[r2SCAN+rVV10//rev-vdW-DF2] the reaction CH3CH2I* → C2H5* + I* on Ru(0001) precovered with 9.8 O per nm², 1.02 nm² cell (remark: the same calculation in rev-vdW-DF2 missed its lab check on clean surfaces' barriers; a structure isn't fully relaxed; any barrier to entering the layer is left out): transition-state energy relative to the gas-phase reactant = -0.90 eV
[r2SCAN+rVV10] (111) BaF₂, reaction Ba* + 2 F* + 2 CO(g) → Ba vacancy + BaF2(CO)2(g) at a top Ba atom (originally bonded to 7 F), periodic surface cell, 1.48 nm² in area (remark: not checked against measurements): overall reaction energy, normalized per atom removed = 5.47 eV
[HSE06] 4H-SiC (space group #186), Cl(C)–N(C) complex, 4H polytype, charge +1, spin 1/2, on the hexagonal site of C and the hexagonal site of C, about C1 symmetry, nucleus: Cl with 3 Si at 2.21 to 2.43 Å, part of the defect, 2.43 Å from the atom with the most spin (remark: the isotropic part lacks core polarization; in a test radical the isotropic part was over 25% off the all-electron value): smallest-magnitude principal value of the ³⁵Cl hyperfine tensor = 47.0 MHz, principal component of A(³⁵Cl) with the second-largest magnitude = 48.3 MHz, largest-magnitude principal value of the ³⁵Cl hyperfine tensor = 53.6 MHz
[r²SCAN] unsaturated bond on a Si atom bonded to three O atoms, close to the interface of SiO₂ on Si(001), 3.1 Å into the amorphous SiO2 from interface 1, total charge 0, reaction: Si• + HF → Si-F + H (remark: one path at one site in one model; the products have a lower arrangement; only H's modes are counted, with one too many at the saddle; not checked against measurements): zero-point vibrational energy (ZPVE) correction to the forward barrier height, with H = -0.167 eV, ZPE correction to E_a,fwd with D in place of H = -0.118 eV, ΔZPE of the reverse barrier with hydrogen = 0.107 eV, ΔE_ZPE,rev (D) = 0.076 eV, ZPE correction to ΔE_rxn with ordinary hydrogen (protium) = -0.274 eV, zero-point energy contribution to ΔE of reaction, with deuterium = -0.194 eV
[rev-vdW-DF2//r2SCAN+rVV10] Si(100)-(2×1):Br with one Br per dimer atom, etch step (*Si)2(*SiBr)SiBr + HF(g) → (*Si)2SiBrF + *SiHBr (HF breaking the Si-Si dimer bond), simulation box with 1.18 nm² in-plane area (remark: not checked against measurements): ΔE_ads prior to reaction (< 0 when bound) = -0.18 eV, energy of reaction (infinitely separated reactants to product) = -0.16 eV
[B3LYP-D4/C-PCM] second saddle point on the path by which water cleaves the In–As bond of the InAs model compound In(OH)₂(H₂O)-AsH₂ in aqueous solution, 2 further explicit waters, in pure water, hydrolysis; at this point: In-As breaks: internuclear distance of the scissile In–As bond to the leaving group = 3.490 Å, imaginary frequency (absolute value) = 62 cm^-1
[LC-ωPBE-D3(BJ)/SMD//B3LYP-D4 with no outer waters and a literature proton hydration energy] aqueous deprotonation reaction [Cd(C₂H₃O₂)(H₂O)₆]⁺ → [Cd(C₂H₃O₂)(OH)(H₂O)₃] + H⁺ + 2 H₂O, ligand, in any protonation state: acetate (remark: the same calculation in ωB97M-V/SMD missed its lab check; the method's mean absolute error on like measurements is 4.1 log units): acid dissociation constant (pKa) at 25 °C = 7.6
[rev-vdW-DF2] bare rutile SnO₂(110), ordered monolayer of the phosphonic acid C8H19O3P (R-PO(OH)2 → RPO3H* + H*, R = octyl, H* on a surface anion) (remark: this kind of calculation missed its lab check; sensitive to the slab's thickness; at one density or more, not every molecule is bonded to the surface; at one density or more, a proton has passed between the heads, so the equation gives their average form; at one density or more, protons moved, so the layer isn't quite the equation's product): energetically most favorable coverage on a per-molecule basis (out of 2.33, 3.11 and 4.66) = 2.33 molecules/nm²
[ωB97X-D3(BJ)] gaseous W(CO)4(py), name: tetracarbonyl(pyridine)tungsten: energy of zero-point vibrations = 3.410 eV
[ωB97M-V/SMD//B3LYP-D4 with no outer waters] the aqueous conversion of [Cd(H2PO4)2(H2O)4] (octahedral, singlet, ligand bound by 2 phosphoryl O, protonated at phosphoryl O ×4) to [Cd(H2PO4)2(H2O)3] (trigonal bipyramidal, singlet, ligand bound by 2 phosphoryl O, protonated at phosphoryl O ×4), balanced by liquid water; ligand, in any protonation state: phosphate (remark: not checked against measurements): standard Gibbs free energy change at 25 °C = 9.3 kJ/mol
[r2SCAN+rVV10] 3-atom Pt nanocluster on β-Si₃N₄(101̄0) whose surface holds 4.5 NH₂ and 4.5 NH per nm², best structure from the search, no reaction with the substrate (remark: this method missed its lab check; an atom lies within the surface; may include a change of the surface itself): cluster binding energy per atom vs. separated adatoms on the surface (positive = bound) = 1.23 eV, binding energy of one atom to the rest of the adsorbed cluster, relative to an isolated adatom (positive if bound) = 2.37 eV
[r2SCAN+rVV10] orthorhombic (Pca2_1) Hf₀.₅Zr₀.₅O₂(111) ferroelectric capacitor with Ru(0001) electrodes at zero bias, 6 cation planes thick, ordered alloy, hcp Ru strained to fit the film, abrupt single-domain model, polarization counted from cubic fluorite, with Mg in place of all the outermost cations and 1 O removed for each outermost cation at its top interface, polarized away from the top interface (remark: the same calculation in HSE06 missed its lab check): conduction-band offset from the electrode Fermi level (P away from the interface) = 2.87 eV, electron Schottky barrier height with polarization pointing toward the interface = 1.96 eV, φ_Bp at the interface where P points from the electrode into the film = 1.70 eV, depth of the valence-band maximum below the electrode Fermi level (P toward the interface) = 2.60 eV
[r²SCAN] amorphous In-Zn mixed oxide with a molar In-to-Zn ratio of 5:1, Zn atom (neighbours O at 1.90, 1.97, 2.10 and 2.16 Å; nearest metal Zn at 2.74 Å; 2.33 Å from the defect) at an O vacancy (charge +2; the missing O was bonded to 2 In and 1 Zn; nearest metals Zn at 2.3 Å, In at 2.5 Å, In at 2.9 Å, Zn at 3.2 Å and In at 3.2 Å) (remark: such values missed their lab check; a learned potential made the glass): C_Q (e²qQ/h) of ⁶⁷Zn = 40.3 MHz, asymmetry η_Q of the quadrupole coupling tensor = 0.73
[ωB97M-V/SMD//B3LYP-D4] the first transition state in the aqueous cleavage of the Ge-O bond of Ge(OH)3-OGe(OH)3 (a cluster model of GeO2) by HF2⁻, 6 further explicit waters, etchant at 1 mol/L, associative path; at this point: Ge-F forms: Wiberg bond index of the Ge–O bond to the leaving group = 0.75, partial charge on the central Ge from IAO population analysis = 1.76 e, IAO atomic charge on the departing O atom = -0.94 e, Ge-F Wiberg bond order (forming bond) = 0.12
[HSE06] 3C-GaP, Mg(Ga)–O(P) complex, charge -1, spin 1/2, about Cs symmetry, nucleus: P with 4 Ga at 2.36 to 2.38 Å, 2.38 Å from the atom with the most spin (remark: the isotropic part lacks core polarization): isotropic ³¹P hyperfine coupling constant = 58.8 MHz, b(³¹P) (A∥ = a + 2b) = 11.0 MHz
[PBEsol on HSE06 geometries] wurtzite GaN, B(Ga)–Sc(Ga) complex, charge +1, spin 1/2, about Cs symmetry, nucleus: Sc with 4 N at 2.05 to 2.16 Å, part of the defect, 3.17 Å from the atom with the most spin (remark: transition-metal guests' couplings missed their lab check): ⁴⁵Sc isotropic hfc constant = -0.74 MHz, ⁴⁵Sc dipolar hyperfine coupling constant T (A_∥ = a_iso + 2T) = 0.24 MHz